First-principles data

a collision-limit estimate on ωB97M(2)//PBE0-D3(BJ) predicts that the gas-phase reaction YCp2(OiPr) → YCp2 + OiPr (remark: not checked against measurements) has a maximum possible log10 k∞ at 200 °C, k∞ in s⁻¹ of -34.4, a maximum possible log10 k∞ at 300 °C, k∞ in s⁻¹ of -25.0 and a maximum possible log10 k∞ at 400 °C, k∞ in s⁻¹ of -18.4. r2SCAN ΔSCF on HSE06 geometries gives a Si atom (bonded to 1 H at 1.53 Å, 2 O at 1.67 to 1.68 Å and 2 Si at 2.37 to 2.58 Å; bonded to the added H; 0.4 Å into the Si0.75Ge0.25 from the interface) at interstitial H (charge -1; 0.7 Å into the amorphous SiO2 from the interface) in a stack of SiO2/Si0.75Ge0.25(001) strained to Si (remark: atoms' shifts narrowly missed their lab check; one small model of the interface; the alloy is an ordered stand-in; the frozen core made Si's shifts 12% too large in test molecules) a Si 2p core-level shift relative to the mean binding energy inside defect-free Si0.75Ge0.25 of 1.02 eV. DFT (r2SCAN) gives Zn interstitial migration in rock-salt MgO (path: the lowest for long-range travel, charge +2) (remark: not checked against measurements) an activation energy for migration under hydrostatic strain, volume change -1.5% of 0.847 eV, an activation energy for migration under hydrostatic strain, volume change +1.5% of 0.829 eV, a minimum hopping barrier among orientations at ε_biaxial = -2% in the (001) plane of 0.702 eV, a minimum hopping barrier among orientations at ε_biaxial = +2% in the (001) plane of 0.494 eV, a migration energy at -1% strain under uniaxial stress along [110], most favorable orientation of 0.789 eV and a migration energy at +1% strain under uniaxial stress along [110], most favorable orientation of 0.699 eV. DD-PBE0 gives interstitial H in amorphous In-Ga oxide (In:Ga = 1:1) (180-atom sample no. 2, Fermi level at the conduction band minimum, against ½H2) (remark: a learned potential made the glass; not checked against measurements) a lowest defect formation energy over all sites, charge state +1 of -0.76 eV and a formation energy at the most stable site in charge state -1 (hydride only at charge -1) of 0.63 eV.